Computed values

At the SCAN+rVV10 level, Nb5Cr in Cmmm shows a density of states within about 0.4 eV of the Fermi level of 1.214 states/eV per atom.